formula; space group; case; method; remark; result
C6Ge2Si5Sn3; P3m1; -; DFT (r2SCAN); -; electronic DOS in a window of about ±0.4 eV centered on the Fermi energy 0.119 states/eV per atom
Hf2S2SeTe; Imm2; on the lattice of Re2S2TeSe; hybrid DFT (HSE06); -; electronic DOS in a window of about ±0.4 eV centered on the Fermi energy 0.142 states/eV per atom
Al6IrNi3Pt2; Amm2; -; DFT (r2SCAN); -; electronic DOS in a window of about ±0.4 eV centered on the Fermi energy 0.387 states/eV per atom
Ga3NiPdPtZr3; P-62m; -; TM; -; electronic DOS in a window of about ±0.4 eV centered on the Fermi energy 0.426 states/eV per atom
GeNiPtSi3; Pm; on the lattice of PtPdNiSi3; DFT-PBEsol; -; electronic DOS in a window of about ±0.4 eV centered on the Fermi energy 0.314 states/eV per atom
AlIrO4; Pmmm; Pmmm order with 0% unlike pairs; DFT (r2SCAN); -; "electronic DOS in a window of about ±0.4 eV centered on the Fermi energy 0.392 states/eV per atom; spin polarization P close to the Fermi level 9.90 %; largest on-site spin moment 0.214 μB; total energy with respect to the I41md-ordered phase 124.9 meV per atom"
AgCaPdSn2; C2; -; DFT-PBEsol; -; "electronic DOS in a window of about ±0.4 eV centered on the Fermi energy 0.404 states/eV per atom; total energy with respect to the I-4m2-ordered phase -30.07 meV per atom"
Bi2InTlZn2; Cm; -; DFT (r2SCAN); -; electronic DOS in a window of about ±0.4 eV centered on the Fermi energy 0.381 states/eV per atom
B8CrMo; Pmn2_1; at 8 GPa; revTPSS; -; electronic DOS in a window of about ±0.4 eV centered on the Fermi energy 0.104 states/eV per atom
Co3Mo2Ru7; Pm; +4.5% shear strain between [100] and [010]; DFT (r2SCAN); -; "electronic DOS in a window of about ±0.4 eV centered on the Fermi energy 0.894 states/eV per atom; spin polarization P close to the Fermi level -9.26 %; largest on-site spin moment 1.606 μB; strain energy per atom 12.07 meV per atom; shear stress 6.440 GPa"
defect pyrochlore lead metastannate; -; at 4 GPa; hybrid DFT (HSE06); -; electronic DOS in a window of about ±0.4 eV centered on the Fermi energy 0.349 states/eV per atom
ScAu4As2; P42/mnm; -; optPBE-vdW; -; electronic DOS in a window of about ±0.4 eV centered on the Fermi energy 0.428 states/eV per atom
GeSi3Sn2; P3m1; -3% biaxial strain in the (0001) plane, other dimensions held; LAK; -; electronic DOS in a window of about ±0.4 eV centered on the Fermi energy 0.144 states/eV per atom
IrO6RhSr; P-31m; -; optB88-vdW; -; "electronic DOS in a window of about ±0.4 eV centered on the Fermi energy 0.742 states/eV per atom; spin polarization P close to the Fermi level 3.28 %; largest on-site spin moment 0.448 μB"
AgAuCoSn2; P3m1; spins ferromagnetic; DFT (LDA); -; "electronic DOS in a window of about ±0.4 eV centered on the Fermi energy 0.465 states/eV per atom; largest on-site spin moment 0.000 μB"
Ta3Pb; I-42m; -1.5% biaxial strain in the (110) plane; r2SCAN+rVV10; -; electronic DOS in a window of about ±0.4 eV centered on the Fermi energy 0.533 states/eV per atom
CoMoNi2Si4W; C2; at 12 GPa; r2SCAN+SOC; -; electronic DOS in a window of about ±0.4 eV centered on the Fermi energy 0.432 states/eV per atom
Mg3HfCo8; P3m1; -; hybrid DFT (HSE06); -; "electronic DOS in a window of about ±0.4 eV centered on the Fermi energy 0.318 states/eV per atom; spin polarization P close to the Fermi level -4.81 %; largest on-site spin moment 2.101 μB"
CrCo3Sb4; P-3m1; spins up-up-down; DFT (LDA); -; "electronic DOS in a window of about ±0.4 eV centered on the Fermi energy 0.769 states/eV per atom; spin polarization P close to the Fermi level 0.51 %; largest on-site spin moment 2.477 μB; ΔE relative to the FM-initialised state 101.4 meV per Cr atom"
P2Se8Te; C2/m; -; rVV10; doubtful: it relaxed to a cell whose proportions differ from the given one's by over 8%; electronic DOS in a window of about ±0.4 eV centered on the Fermi energy 0.379 states/eV per atom
B2Ba2CoO6; R-3m; -; PBEsol+SOC; -; "electronic DOS in a window of about ±0.4 eV centered on the Fermi energy 0.337 states/eV per atom; largest on-site spin moment 2.580 μB; maximum absolute m_orb over all atomic sites 0.376 μB"
Pt6Ta7; R-3m; -; hybrid DFT (HSE06); -; electronic DOS in a window of about ±0.4 eV centered on the Fermi energy 0.496 states/eV per atom
NbW3SSe7; Cm; -; DFT (LDA); -; electronic DOS in a window of about ±0.4 eV centered on the Fermi energy 0.280 states/eV per atom
MoRuIrO6; P-3m1; at 2 GPa; DFT-PBEsol; -; "electronic DOS in a window of about ±0.4 eV centered on the Fermi energy 0.354 states/eV per atom; spin polarization P close to the Fermi level -23.96 %"